{"formula": "Zr₂CSn MAX phase", "xc": "PBEsol", "electronic DOS in a window of about ±0.2 eV centered on the Fermi energy [states/eV per atom]": 0.390, "isotropic shear modulus μ (Hill approximation) [GPa]": 89.91, "isotropic Young's modulus in the Voigt–Reuss–Hill (VRH) scheme [GPa]": 222.1, "elastic stiffness coefficient c11 [GPa]": 246.8, "elastic stiffness coefficient c12 [GPa]": 66.66, "elastic stiffness coefficient c13 [GPa]": 95.42, "lab value": "Young's modulus 178 GPa (211 MAX phase)"}
{"formula": "trigonal WPtSe₄", "sg": "P3m1, trigonal", "xc": "r2SCAN", "remark": "doubtful: it includes the strain energy of another functional's geometry", "formation energy from the elements [eV per atom]": -0.3}
{"formula": "MoSi2-type Hf2Cu", "sg": "I4/mmm", "case": "+1.6% biaxial strain in the (001) plane", "xc": "vdW-DF-C09", "min. optical phonon freq. at Γ (imag. as negative) [1/cm]": 127.7}
{"formula": "NaLiIr2O4", "sg": "P2/m", "case": "+1.2% biaxial strain in the (010) plane", "xc": "PBE", "remark": "doubtful", "hole effective mass (harmonic mean over directions) [m_0]": 2.459}